| formula | symmetry | system | theory | remark | calculated band gap Eg [eV] | measured |
|---|---|---|---|---|---|---|
| Zr3Co2Cu3 | P-62m | -2.25% axial strain along [0001] at fixed cross-section | DFT-r2SCAN | - | 0.00 | - |
| Ge2Bi2S5 | P-3m1 | biaxially strained by +2.4% in the (0001) plane, cell otherwise fixed | rev-vdW-DF2 | - | 0.46 | - |
| PbCO3 | Pmmn | at 4 GPa | revPBE0 | - | 5.67 | PbCO3 (Pnma) at ambient pressure: band gap 4.4 eV |
| scheelite-type YVO4 | I4_1/a | +1.2% biaxial strain parallel to (100) | RS-DDH | - | 4.81 | unstrained YVO4 (I41/amd): optical gap 4.0 eV (approximate absorption edge) |
| ZrWS3Se | Pm | +4.5% [001] uniaxial strain | rev-vdW-DF2 | - | 0.00 | - |
| CaNiO2 | P4/mmm | - | DFT-HSE06 | doubtful | 1.58 | - |
| NiGaO3 | P6_3/mmc | - | SCAN+rVV10 | - | 0.00 | - |
| LiCoO2 | P63/mmc | - | DSH | - | 5.64 | - |